Calculated properties

ordered CuIn0.5Al0.5S2 (I-4, #82), under biaxial strain of +2% in the (001) plane, other dimensions fixed / PBE+D3(BJ) / E(ε) − E(0): 8.390 meV/atom / mean in-plane normal stress in the tension-positive convention: 3.069 GPa
AsBi4ITe4 (C2/m, #12) / LDA (VWN) / calculated energy band gap: 0.0 eV
CoPdSi2 (Pmc21, #26) / SevenNet-l3i5 (machine-learned potential) / bulk modulus B: 158 GPa
Au2GeS3 (Imm2, #44) / PET-OMat-S (machine-learned potential) (remark: without LO-TO splitting) / highest Γ-point phonon frequency: 328 cm-1
F4LiTl (R-3m, #166) / SevenNet-0 (machine-learned potential) / bulk modulus B: 59 GPa
B1 indium monoantimonide / PBEsol / cell length a: 6.039 Å / ρ: 7.136 g/cm³ / mean nearest-neighbour distance: 3.019 Å / shortest In–neighbor distance in the first coordination shell: 3.019 Å / distance from In to its farthest first-shell neighbor: 3.019 Å [lab value: InSb (cubic, F-43m): density 5.78 g/cm³]
In5GaAs5Sb (P3m1) / r2SCAN / V/N: 29 Å³/atom
copper difluoride (Pbca, #61), uniaxial strain ε = -0.5% along [100] / r2SCAN+D3(BJ) / distance from F to its farthest first-shell neighbor: 1.904 Å / mean transverse normal strain: 0.219 %